Computed values

ωB97M-V//r2SCAN+rVV10 run on OH-covered m-HfO2(-111) (terminal hydroxyls: 2.3 nm⁻², bridging hydroxyls: 2.3 nm⁻²), reaction O-H* + Ru(dmbd)(CO)3 → O-Ru(CO)3(dmbd·H)* (Ru(dmbd)(CO)3 = tricarbonyl(2,3-dimethylbutadiene)ruthenium), simulation cell cross-section 1.31 nm² (remark: r2SCAN+rVV10 missed its lab check on barriers; a lower path may exist) finished: activation barrier (from the adsorbed state) = 1.84 eV, transition-state energy (relative to the separated reactants) = 0.73 eV
transition-state theory on optB88-vdW//r2SCAN+rVV10 run on clean Cu(111) surface, bis(ethylcyclopentadienyl)ruthenium adsorbed on a full inhibitor layer of (dimethylamino)dimethyl(octyl)silane (bound by SiMe2(nOct)(NMe2) → SiC12H28N* + ½ H2; 1.3 per nm²), simulation cell cross-section 1.48 nm² (remark: not checked against measurements; with estimated vibrations) finished: Arrhenius activation energy of molecular desorption (250 °C) = 0.86 eV, log10 of the rate constant of molecular desorption in s⁻¹ (150 °C) = 8.0, log10 of the rate constant of molecular desorption in s⁻¹ (250 °C) = 10.0, log10 of the rate constant of molecular desorption in s⁻¹ (350 °C) = 11.3
optB88-vdW//r2SCAN+rVV10 run on clean Ru(0001) surface, reaction Ni(dmap)2 → C10H23N2NiO2* + H* (by C-H scission; Ni(dmap)2 = bis(1-dimethylamino-2-propoxo)nickel), simulation cell cross-section 1.57 nm² (remark: r2SCAN+rVV10 missed its lab check on barriers) finished: transition-state energy (relative to the separated reactants) = -2.29 eV
r2SCAN+rVV10 run on clean (100)-oriented TiN surface, reaction [C2H5S]* + Mo(CO)6 → [C2H5S]Mo(CO)5* + CO at a full inhibitor layer of diethyl sulfide (bound by Et2S → C2H5S* + C2H5*; 2.2 per nm²), less one molecule per cell,, simulation cell cross-section 1.78 nm² (remark: not checked against measurements) finished: reaction energy (from the separated reactants to the adsorbed products) = -0.61 eV, reaction energy (from the separated reactants to the separated products) = -0.59 eV
transition-state theory on ωB97M-V//r2SCAN+rVV10 run on amorphous SiO2 surface bearing 4.1 OH groups per nm², reaction O-[C3H9Si]* + Mn(iPr-amd)2 → O-Mn(iPr-amd)* + [C3H9Si]iPr-amd (Mn(iPr-amd)2 = bis(N,N'-diisopropylacetamidinato)manganese) at a full inhibitor layer of (dimethylamino)trimethylsilane (bound by SiMe3(NMe2) + H* → SiC3H9* + C2H7N; 2.8 per nm²), supercell area 1.45 nm², p_gas = 10 Pa (remark: not checked against measurements; a higher saddle may lie on the way; an unconfirmed saddle; one patch of a glass that a learned potential made; the slab has a lower form; with estimated vibrations) finished: log10 of the rate constant of the reaction from the adsorbed state in s⁻¹ (250 °C) = -21.5
transition-state theory on optB88-vdW//r2SCAN+rVV10 run on clean W(110) surface, H2O adsorbed on a full inhibitor layer of N,N-dimethylaniline (bound by PhNMe2 → C8H10N* + ½ H2; 2.0 per nm²), supercell area 1.48 nm², p_gas = 10 Pa (remark: r2SCAN+rVV10 missed its lab check on layers' densities and losses) finished: log10 of the equilibrium fractional coverage by the intact molecule, ignoring reactions (250 °C) = -7.2